Simulation summary

Crystal; Case; Method; Remark; Energy of the transition state less that on the clean surface, both relative to the gas [eV]
the reaction HI* + Cl* → HCl* + I* on Ru(0001) precovered with 7.9 Cl per nm²; 1.02 nm² cell; optB88-vdW//rev-vdW-DF2; "the same calculation in rev-vdW-DF2 missed its lab check on clean surfaces' barriers; the barrier may be too high, as the path starts above the reactants' lowest state; it binds differently on the clean surface"; 2.76
the reaction HI* + Cl* → HCl* + I* on Mo(110) precovered with 8.9 Cl per nm²; 1.12 nm² cell; rev-vdW-DF2; "this method missed its lab check on clean surfaces' barriers; it binds differently on the clean surface"; 2.82
the reaction SiH4* → SiH3* + H* on Si-terminated tetragonal MoSi2(112) precovered with 12.1 O per nm²; 1.24 nm² cell; RPBE//rev-vdW-DF2; "the layer has a lower arrangement that the search missed; the barrier may be too high, as the path starts above the reactants' lowest state; the surface itself rearranges; the layer rearranges into a higher form than its reference, and a lower one may exist; may include a further rebuilding of the surface; it binds differently on the clean surface"; 0.44
reaction RhCp(CO)2* → Rh(CO)2* + (Cp)* on Rh(111) precovered with 1.9 (Cp) per nm²; surface cell area 1.57 nm²; optB88-vdW//rev-vdW-DF2; "the same calculation in rev-vdW-DF2 missed its lab check on clean surfaces' barriers; DFT didn't follow the whole path; the clean surface's value is doubtful; it binds differently on the clean surface"; 0.56
the reaction Si3H8* → SiH3SiHSiH3* + H* on Si-terminated C54-TiSi2(111) precovered with 8.8 Si per nm²; 1.36 nm² cell; r2SCAN+rVV10//rev-vdW-DF2; "the same calculation in rev-vdW-DF2 missed its lab check on clean surfaces' barriers; the clean surface was searched harder than the layer; it binds differently on the clean surface; the clean surface's value is doubtful"; 1.10
the reaction Cu(dmap)2* → Cu(CH3N(CH3)CH2CH(CH2)O)(dmap)* + H* on Al-terminated θ-CuAl2(001) precovered with 3.8 CH3 per nm²; 1.83 nm² cell, dmap: 1-dimethylamino-2-propoxide; rev-vdW-DF2; "this method missed its lab check on clean surfaces' barriers; the surface itself rearranges; the layer rearranges into a higher form than its reference, and a lower one may exist; the search may have missed a lower arrangement of the layer; it binds differently on the clean surface"; -0.06
reaction H2* → 2 H* on Ir(111) precovered with 1.2 (MeCp) per nm²; surface cell area 1.61 nm²; rev-vdW-DF2; "this method missed its lab check on clean surfaces' barriers; a stray imaginary mode, so a lower structure may lie near; the saddle is mainly another motion than the bond's breaking; the clean surface's cell may differ in width; the clean surface's value is doubtful"; 0.04
reaction Ni(CH2CHCH2)(Cp)* → Ni(CH2CHCH)(Cp)* + H* on Ni/Si-terminated NiSi(111) precovered with 2.6 Si per nm²; surface cell area 1.16 nm²; r2SCAN+rVV10//rev-vdW-DF2; "the same calculation in rev-vdW-DF2 missed its lab check on clean surfaces' barriers; the clean surface was searched harder than the layer; it binds differently on the clean surface"; 0.08
the reaction N2* → 2 N* on Co/Si-terminated CoSi(100) precovered with 15.4 Si per nm²; 1.17 nm² cell; rev-vdW-DF2; "this method missed its lab check on clean surfaces' barriers; the surface itself rearranges; it binds differently on the clean surface"; -0.98
reaction Ni(iPr-amd)2* → Ni(CH3CH(CH3)NC(CH3)NC(CH3)CH3)(iPr-amd)* + H* on Al/Ni-terminated NiAl(110) precovered with 21.9 Ni per nm²; 1.64 nm² cell, iPr-amd: N,N'-diisopropylacetamidinate; optB88-vdW//rev-vdW-DF2; "the same calculation in rev-vdW-DF2 missed its lab check on clean surfaces' barriers; the barrier may be far too high, as the path may not begin at the reactant's lowest pose; the surface itself rearranges; the clean surface was searched harder than the layer; it binds differently on the clean surface"; -1.76